Computed values

Q: What does LDA give for La,Mo co-doped antipolar orthorhombic Pbca Hf0.5Zr0.5O2 with 12.5% La and 6.25% Mo on the cation sites (no applied stress, one SQS realization with cell contents Hf13Zr13La4Mo2O64) (remark: not checked against measurements)?
A: The shortest pseudocubic lattice parameter is 5.051 Å, the intermediate pseudocubic lattice parameter is 5.088 Å and the max(a_pc, b_pc, c_pc) is 5.247 Å.

Q: What does r²SCAN+rVV10 give for antipolar orthorhombic (Pbca) ZrO2 with Ca on 6.25% of the cation sites and compensating vacancies on 3.12% of the O sites (clamped to the polar phase's (001) plane at -2% biaxial strain, in its own lowest orientation, one quasi-random Zr30Ca2O62 cell) (remark: not checked against measurements)?
A: The shortest pseudocubic lattice parameter is 4.989 Å, the intermediate pseudocubic lattice parameter is 5.116 Å and the max(a_pc, b_pc, c_pc) is 5.296 Å.

Q: What does LDA give for monoclinic (P21/c) ZrO2 with Se on 3.12% of the anion sites (stress-free, Zr32O62Se2 cell) (remark: not checked against measurements)?
A: The shortest pseudocubic lattice parameter is 5.109 Å, the intermediate pseudocubic lattice parameter is 5.198 Å and the max(a_pc, b_pc, c_pc) is 5.250 Å.

Q: What does PBEsol give for monoclinic P21/c Hf0.25Zr0.75O2 with 12.5% cation-site La doping and 3.12% of O sites vacant for charge compensation (no applied stress, one SQS realization with cell contents Zr21Hf7La4O62) (remark: not checked against measurements)?
A: The shortest pseudocubic lattice parameter is 5.201 Å, the intermediate pseudocubic lattice parameter is 5.249 Å and the max(a_pc, b_pc, c_pc) is 5.342 Å.

Q: What does PBEsol give for V,N-codoped monoclinic ZrO2 (P21/c) with V on 6.25% of cation sites and N on 3.12% of anion sites (no applied stress, one SQS realization with cell contents Zr30V2O62N2) (remark: not checked against measurements)?
A: The shortest pseudocubic lattice parameter is 5.126 Å, the intermediate pseudocubic lattice parameter is 5.180 Å and the max(a_pc, b_pc, c_pc) is 5.296 Å.

Task: estimate the PBEsol result for polar orthorhombic ZrO2 (space group 29) with cation-site Ba at 6.25% and compensating O vacancies on 3.12% of the O sublattice (in-plane lattice fixed to the polar phase's (111) plane at 0% biaxial strain, most stable orientation of this phase, one Zr30Ba2O62 special quasirandom structure) (remark: not checked against measurements).
Answer: shortest pseudocubic lattice parameter 5.047 Å, intermediate pseudocubic lattice parameter 5.129 Å and max(a_pc, b_pc, c_pc) 5.300 Å

Q: What does r2SCAN give for tetragonal HfO2:Y,V (P42/nmc, 9.38% Y and 9.38% V relative to all cations) (no applied stress, one SQS realization with cell contents Hf26Y3V3O64) (remark: not checked against measurements)?
A: The shortest pseudocubic lattice parameter is 5.077 Å, the intermediate pseudocubic lattice parameter is 5.102 Å and the max(a_pc, b_pc, c_pc) is 5.205 Å.

Task: estimate the r2SCAN result for tetragonal ZrO2:Y,Mo (P42/nmc, 6.25% Y and 3.12% Mo relative to all cations) (no applied stress, one SQS realization with cell contents Zr29Y2MoO64) (remark: not checked against measurements).
Answer: shortest pseudocubic lattice parameter 5.108 Å, intermediate pseudocubic lattice parameter 5.123 Å and max(a_pc, b_pc, c_pc) 5.223 Å

Task: estimate the LDA result for the antipolar Pbca phase of ZrO2 with Nd substituted on 6.25% of the cation sites and 1.56% of the O sites vacant for charge compensation (in-plane lattice fixed to the polar phase's (111) plane at +2% biaxial strain, most stable orientation of this phase, one Zr30Nd2O63 special quasirandom structure) (remark: not checked against measurements).
Answer: shortest pseudocubic lattice parameter 5.060 Å, intermediate pseudocubic lattice parameter 5.101 Å and max(a_pc, b_pc, c_pc) 5.264 Å

Task: estimate the LDA result for P42/nmc-phase ZrO2 whose cation sites are 12.5% Sc and whose O sites are 3.12% vacant, the vacancies compensating the dopant (in-plane lattice fixed to the polar phase's (111) plane at +2% biaxial strain, most stable orientation of this phase, one Zr28Sc4O62 special quasirandom structure) (remark: not checked against measurements; the tetragonal cell is distorted, and is tetragonal only on average).
Answer: shortest pseudocubic lattice parameter 5.058 Å, intermediate pseudocubic lattice parameter 5.074 Å and max(a_pc, b_pc, c_pc) 5.128 Å

Task: estimate the PBEsol result for the antipolar Pbca phase of HfO2 with La substituted on 6.25% of the cation sites and 1.56% of the O sites vacant for charge compensation (in-plane lattice fixed to the polar phase's (111) plane at -3% biaxial strain, most stable orientation of this phase, one Hf30La2O63 special quasirandom structure) (remark: not checked against measurements).
Answer: shortest pseudocubic lattice parameter 4.964 Å, intermediate pseudocubic lattice parameter 5.031 Å and max(a_pc, b_pc, c_pc) 5.194 Å

Task: estimate the r2SCAN result for (Al, Ta) co-doped monoclinic Hf0.5Zr0.5O2 (P21/c) with 6.25% Al and 6.25% Ta on the cation sites (in-plane lattice fixed to the polar phase's (001) plane at 0% biaxial strain, most stable orientation of this phase, one Hf14Zr14Al2Ta2O64 special quasirandom structure) (remark: not checked against measurements).
Answer: shortest pseudocubic lattice parameter 5.010 Å, intermediate pseudocubic lattice parameter 5.264 Å and max(a_pc, b_pc, c_pc) 5.274 Å

Task: estimate the r2SCAN result for non-polar orthorhombic (Pbcn) HfO2 with Y on 3.12% of the cation sites and H on 1.56% of the anion sites (stress-free, one quasi-random Hf31YO63H cell) (remark: not checked against measurements).
Answer: shortest pseudocubic lattice parameter 4.920 Å, intermediate pseudocubic lattice parameter 5.225 Å and max(a_pc, b_pc, c_pc) 5.732 Å

Task: estimate the r²SCAN+rVV10 result for the antipolar Pbca phase of ZrO2 with Tm substituted on 18.8% of the cation sites and 4.69% of the O sites vacant for charge compensation (no applied stress, one SQS realization with cell contents Zr26Tm6O61) (remark: not checked against measurements; a more distorted form of the stress-free antipolar phase is lower).
Answer: shortest pseudocubic lattice parameter 5.124 Å, intermediate pseudocubic lattice parameter 5.130 Å and max(a_pc, b_pc, c_pc) 5.236 Å

Q: What does LDA give for tetragonal (P42/nmc) Hf0.5Zr0.5O2 with Ga on 6.25% of the cation sites and P on 6.25% of the cation sites (stress-free, one quasi-random Hf14Zr14Ga2P2O64 cell) (remark: not checked against measurements; the tetragonal cell is distorted, and is tetragonal only on average)?
A: The shortest pseudocubic lattice parameter is 4.998 Å, the intermediate pseudocubic lattice parameter is 5.028 Å and the max(a_pc, b_pc, c_pc) is 5.136 Å.

Task: estimate the r²SCAN+rVV10 result for ZrO2 in the monoclinic P21/c phase, anion-codoped with N (1.56% of anion sites) and Cl (1.56% of anion sites) (relaxed lattice, Zr32O62NCl simulation cell) (remark: not checked against measurements).
Answer: shortest pseudocubic lattice parameter 5.142 Å, intermediate pseudocubic lattice parameter 5.258 Å and max(a_pc, b_pc, c_pc) 5.277 Å